{"formula": "Zr₂Tl₅F₁₃", "sg": "C2/m", "xc": "r²SCAN", "E_hull [meV/atom]": 13, "cohesive energy (E_coh) [eV atom⁻¹]": 4.68, "volumetric mass density [g/cm3]": 6.45, "ΔHf (incl. SOC) [eV atom⁻¹]": -2.970}